Computed values

According to GGA-PBEsol, hexagonal lanthanum(III) oxide [P-3m1] (+1.5% uniaxial strain along [1-100]) has a lowest optical phonon at the zone centre (negative if imaginary) of 103.3 cm⁻¹.
According to SevenNet-l3i5 (machine-learned potential), Nb4AsP3 [Pmm2] has a lowest optical phonon at the zone centre (negative if imaginary) of 79.34 cm⁻¹.
According to GGA-PBE, KNbO3 [Pm-3m] (-1.5% biaxial strain in the (110) plane) has a lowest optical phonon at the zone centre (negative if imaginary) of -225.1 cm⁻¹.
At the GGA-PBEsol level, Sc2AlN3 [P-3m1] (+1% uniaxial strain along [1-100]) shows a lowest optical phonon at the zone centre (negative if imaginary) of 182.5 cm⁻¹.
At the GGA-PBEsol level, FeB-type titanium monosilicide (+1% uniaxial strain along [010], other dimensions held) shows a lowest optical phonon at the zone centre (negative if imaginary) of 170.7 cm⁻¹.
According to PET-OMat-S (machine-learned potential), WSiO4 [F-43m] has a lowest optical phonon at the zone centre (negative if imaginary) of -92.08 cm⁻¹.
At the PET-MAD-S 1.6 (machine-learned potential) level, Sc2InAlN4 [I-4m2] shows a lowest optical phonon at the zone centre (negative if imaginary) of -160.5 cm⁻¹.
According to GFN1-xTB (tight binding), ordered InP0.5As0.5 [P-4m2] has a lowest optical phonon at the zone centre (negative if imaginary) of 33.28 cm⁻¹.